First-principles data

| Crystal | Space group | System | Functional | Remark | Result |
|---|---|---|---|---|---|
| nickel(II) telluride | R-3m | - | r²SCAN+D3(BJ) | - | density of states within about 0.2 eV of the Fermi level 0.657 states/eV per atom; mean Fermi velocity 5.179 10⁵ m/s |
| K3NaN4I2 | Cm | - | PBEsol | - | formation energy -0.66 eV per atom |
| Rb2AuF | Cmcm | - | r²SCAN | - | formation energy -1.53 eV per atom |
| RuPt | P4/nmm | - | SOGGA | - | resistivity times mean free path, ρλ (in the basal plane) 4.439 10⁻¹⁶ Ω m²; resistivity times mean free path, ρλ (along c) 9.396 10⁻¹⁶ Ω m² |
| ceria (cerium dioxide) | - | (111) biaxial strain, ε∥ = +1.5%, ε⊥ = 0 | r²SCAN | - | mean distance to the nearest neighbour 2.354 Å; shortest distance from Ce to its first shell of neighbours 2.354 Å; longest distance from Ce to its first shell of neighbours 2.385 Å |
| YHfB4 | P6/mmm | 1/1 SL | rMS-RPBEl | - | formation energy -0.83 eV per atom |
| ZnAlSbTe | R3m | - | PET-OMAD-S+D3(BJ) (machine-learned potential) | - | shear modulus (Hill average) 26.48 GPa; Young's modulus (Hill average) 68.30 GPa; elastic constant C11 94.55 GPa; elastic constant C12 36.53 GPa; elastic constant C13 30.49 GPa; elastic constant C33 103.4 GPa |
| Cd3SnSe4 | I-42m | +1% uniaxial strain along [100] | HSE06 | - | volume 31.3 Å³ per atom |
| Rb4ZnP2 | R-3m | - | HISS | - | lowest optical phonon at the zone centre (negative if imaginary) 39.65 cm⁻¹ |
| Ti4PdHg | P4/mmm | cell parameters taken from Zr4PdHg | SevenNet-l3i5 (machine-learned potential) | - | lowest optical phonon at the zone centre (negative if imaginary) 38.20 cm⁻¹ |
| In4As3Sb | Pmm2 | - | r²SCAN | - | lattice constant a 4.403 Å; lattice constant b 8.819 Å; lattice constant c 6.208 Å; density 5.551 g/cm³; mean distance to the nearest neighbour 2.670 Å |
| SrGeS2 | Pm | - | PBEsol on HSE06 bands with spin–orbit coupling | - | electron mobility at 300 K (mean over directions) 81.08 cm²/(V s); hole mobility at 300 K (mean over directions) 64.22 cm²/(V s) |
| Hf2SnS6 | C2/m | - | mBEEF | - | hole mass (harmonic mean over directions) 0.988 m_e |
| YMo2B6 | P6/mmm | - | MACE-MPA-0 (machine-learned potential) | - | formation energy -0.43 eV per atom |
| Fr2LuAgI3Br3 | Fmm2 | - | B3PW91 | doubtful: it includes the strain energy of another functional's geometry | energy of mixing from Fr2LuAgBr6 and Fr2LuAgI6 in the Fm-3m structure 4.933 meV/atom |
| Al4Sb3As | R-3m | - | r²SCAN | without LO-TO splitting | highest zone-center phonon frequency 282 cm⁻¹ |